Ba2HfSe6Ti in P-3m1 / PBE+SOC / density of states within about 0.2 eV of the Fermi level: 0.270 states/eV per atom
Pt2In3 in P-3m1 / PBEsol / density of states within about 0.2 eV of the Fermi level: 0.253 states/eV per atom